## cesium ferrate (Cs2FeO4) (Pnma, No. 62)
r2SCAN+U and HSE06 results
centre of the most intense infrared absorption band: 844 cm⁻¹
IIR of the strongest band: 611 km/mol
IR intensity summed over all modes: 2147 km/mol
highest infrared-active longitudinal optical mode frequency: 892 cm⁻¹

## titanium monosulfide (TiS) (P63/mmc, No. 194)
r2SCAN results
critical temperature for superconductivity with Coulomb parameter μ* = 0.10: 4.2 K
critical temperature for superconductivity with Coulomb parameter μ* = 0.16: 1.6 K

## ordered Rb0.5Li0.5Br (Cmcm, No. 63), p-type transport
HSE06 + SOC results
Seebeck coefficient α for a doping density of 1e+18/cm³ at 900 K: 764 uV/K
Seebeck coefficient α for a doping density of 1e+19/cm³ at 900 K: 566 uV/K
Seebeck coefficient α for a doping density of 1e+20/cm³ at 900 K: 367 uV/K
Seebeck coefficient α for a doping density of 1e+21/cm³ at 900 K: 170 uV/K

## CuIn3P2Te2 (P-4m2)
HSE06 + SOC results
600 K intrinsic carrier concentration: 1e+16 per cm³
900 K intrinsic carrier concentration: 2.2e+17 per cm³

## Gd2B4O9 (P-1)
r2SCAN and HSE06 results
static dielectric constant: 11.2

## Ba(OH)2·H2O (Pmc21, No. 26), n-type conduction
r2SCAN + SOC results
Seebeck coefficient α for a doping density of 1e+18/cm³ at 900 K: -553 uV/K
Seebeck coefficient α for a doping density of 1e+19/cm³ at 900 K: -356 uV/K
Seebeck coefficient α for a doping density of 1e+20/cm³ at 900 K: -171 uV/K

## zinc manganite (ZnMn2O4) (I41/a, No. 88)
r2SCAN+U and HSE06 results
centre of the most intense infrared absorption band: 471 cm⁻¹
IIR of the strongest band: 1608 km/mol
IR intensity summed over all modes: 4643 km/mol
highest infrared-active longitudinal optical mode frequency: 734 cm⁻¹

## Sb3O4F (P21/c, No. 14), T = 300 K
r2SCAN results
lattice contribution to the thermal conductivity: 1.3 W/m-K
monoisotopic lattice thermal conductivity: 1.3 W/m-K
κL at 100 nm grain size: 1.1 W/m-K
phononic thermal diffusivity: 0.69 mm²/s
isochoric heat capacity Cv: 1.94 MJ/(m³ K)
heat-capacity-weighted anharmonic phonon linewidth as a percentage of frequency: 3.1

## TeSeO (P21/m, No. 11)
HSE06 + SOC results
intrinsic Seebeck coefficient at 900 K with DOS scattering: -843 uV/K

## ordered Hf0.5Zr0.5GeO4 (I-4m2, No. 119)
r2SCAN results
Hf root mean square displacement (1D RMSD) at 0 K: 0.027 angstrom
Zr root mean square displacement (1D RMSD) at 0 K: 0.031 angstrom
Ge root mean square displacement (1D RMSD) at 0 K: 0.032 angstrom
O root mean square displacement (1D RMSD) at 0 K: 0.056 angstrom

## ordered Cd0.6Zn0.4Te0.2Se0.8 (Imm2, No. 44), n-type conduction
r2SCAN + SOC results
Seebeck coefficient α for a doping density of 1e+18/cm³ at 300 K: -209 uV/K
Seebeck coefficient α for a doping density of 1e+19/cm³ at 300 K: -70 uV/K

## Cs3AuGe4 (Pmmn, No. 59)
r2SCAN + SOC results
remark: The undoped crystal's own electrons and holes change the coefficient by 10 μV/K or more up to 10¹⁸ per cm³ at 900 K, and the second set's often at heavier doping and lower temperature too. Those values hang on the gap, and on giving electrons and holes the same relaxation time. r2SCAN usually makes a gap too narrow. HSE06 gives these bands a gap of 1.24 eV
600 K thermoelectric power (TEP) without doping: 102 uV/K
900 K thermoelectric power (TEP) without doping: 109 uV/K

## vanadium monosulfide (VS) (Cmcm, No. 63), V 2p, reference: vanadium, in space group 229
r2SCAN results
EB measured from E_VBM: 512.37 eV
BE shift: 0.27 eV
core-level shift in the initial-state approximation: -0.70 eV
final-state part of the XPS binding energy shift: 0.97 eV

## Rb2SiS3 (C2/m, No. 12)
r2SCAN+rVV10 and r2SCAN results
centre of the most intense infrared absorption band: 491 cm⁻¹
IIR of the strongest band: 581 km/mol
IR intensity summed over all modes: 1578 km/mol
highest infrared-active longitudinal optical mode frequency: 626 cm⁻¹

## Ba2CaP2 (P21/c, No. 14)
r2SCAN+rVV10 results
cell volume per atom: 33.1 Å³/atom

## Zr2Ni2AlSb (I-42d, No. 122)
r2SCAN results
remark: signs depend on the cell's orientation
linear EO (Pockels) coefficient r41: -3.76 pm/V
linear EO (Pockels) coefficient r63: -3.63 pm/V

## Pt2AuS4 (P2/m), at 300 K
r2SCAN results
phonon thermal conductivity along the a axis: 1.7 W/m-K
κL along b: 1.5 W/m-K
LTC along the c-axis: 1.3 W/m-K

## InCrCl6 (C2, No. 5), T = 600 K
r2SCAN+U+rVV10 results
phonon frequency below which 50% of the heat is carried for a grain size of 100 nm: 43 cm⁻¹
phonon frequency below which 90% of the heat is carried for a grain size of 100 nm: 90 cm⁻¹

## In2TeO6 (P321), at 600 K
r2SCAN results
phonon thermal conductivity along the a axis: 4.0 W/m-K
κL along b: 4.0 W/m-K
LTC along the c-axis: 4.3 W/m-K

## BaLa2WO7 (P21/c, No. 14)
r2SCAN results
u_rms(W) along a at 298 K: 0.061 angstrom
rms displacement of W along the b axis at 298 K: 0.063 angstrom
root mean square atomic displacement (W, ∥ c, 298 K): 0.064 angstrom
u_rms(O) along a at 298 K: 0.089 angstrom
rms displacement of O along the b axis at 298 K: 0.096 angstrom
root mean square atomic displacement (O, ∥ c, 298 K): 0.090 angstrom

## ZnGaAlSe4 (I-4, No. 82), p-type transport
HSE06 + SOC results
Seebeck coefficient α for a doping density of 1e+18/cm³ at 900 K: 719 uV/K
Seebeck coefficient α for a doping density of 1e+19/cm³ at 900 K: 521 uV/K
Seebeck coefficient α for a doping density of 1e+20/cm³ at 900 K: 327 uV/K
Seebeck coefficient α for a doping density of 1e+21/cm³ at 900 K: 156 uV/K

## La3Ni2O6 (I4/mmm)
r2SCAN+U results
average on-site IFC (La): 191 N/m
average on-site IFC (Ni): 176 N/m
average on-site IFC (O): 130 N/m

## K2Ga2O(BO3)2 (P321, No. 150)
r2SCAN results
centre of the most intense infrared absorption band: 1255 cm⁻¹
IIR of the strongest band: 4959 km/mol
IR intensity summed over all modes: 8336 km/mol
highest infrared-active longitudinal optical mode frequency: 1371 cm⁻¹

## Ba2MgAs2 (Cmc21)
r2SCAN+rVV10 results
u_rms(As) along a at 298 K: 0.093 angstrom
rms displacement of As along the b axis at 298 K: 0.104 angstrom
root mean square atomic displacement (As, ∥ c, 298 K): 0.106 angstrom